According to r²SCAN, YZrFe4 in F-43m has a bulk modulus of 118 GPa.